r2SCAN predicts that the (010) surface of RbBr₂Cl (Cm, #8) (5.1 Å thick) has a conduction band minimum below the vacuum level of 4.14 eV. r2SCAN gives the (100) surface of Zn₂BeTe₃ (Imm2, #44) (10.4 Å thick) a computed VBM–CBM gap of 2.20 eV. AK13 gives a neutral O vacancy (5-fold site) in Cd2SnO4 (Pbam) (28-atom cell) a computed widest band gap in the vicinity of the Fermi level of 0.731 eV and a computed gap between the highest occupied and lowest unoccupied levels of 0.731 eV. r2SCAN predicts that a substitutional In impurity at the Ge site in KGeH₃ (P2₁/m, #11) (1/6 substitution) has a computed gap between the highest occupied and lowest unoccupied levels of 0.811 eV. HSE06 gives a substitutional Ni impurity at the Al site in AlGdO₃ perovskite (Pnma, #62) (1/8 substitution) a computed gap between the highest occupied and lowest unoccupied levels of 2.534 eV, a total spin moment per cell of 57 μ_B and a largest on-site spin moment of 6.940 μ_B. HSE06 predicts that InNiRbCl₆ (P312, #149) has an average volume per atom of 29.7 Å^3/atom. HSE06 predicts that ordered Ga₀.₆Al₀.₄P₀.₆Sb₀.₄ (Imm2, #44) has an average volume per atom of 23.6 Å^3/atom. PBEsol+D3 predicts that a neutral In vacancy (site 7 of 8) in ordered InP₀.₈₇₅Sb₀.₁₂₅ (R3m, #160) (supercell size: 48 atoms, reference: pure elements) (remark: doubtful: it includes the strain energy of another functional's geometry) has a ΔE_f of 1.30 eV. LDA gives the (0001) surface of Al₂Nb₂Ti₃ (R3̄m, #166) (13.3 Å thick) a DOS within ~0.2 eV of E_F of 1.187 states/eV per atom. HSE06 predicts that a substitutional Bi impurity at the Sb site in GaHf₅Sb₃ (P6₃/mcm, #193) (1/12 substitution) has a substitution energy E_sub of 0.97 eV. r2SCAN+D3(BJ) gives SnCd₃Se₄ (I4̄2m, #121) a harmonic average of the effective mass of holes over crystal directions of 0.774 m_e. SevenNet-0 (machine-learned potential) gives a neutral Rb vacancy in Rb2ReFCl5 (I4mm) (36-atom cell, from the pure elements) (remark: doubtful: the cell's symmetry or starting geometry may have kept it from a lower structure) a ΔE_f of 3.26 eV.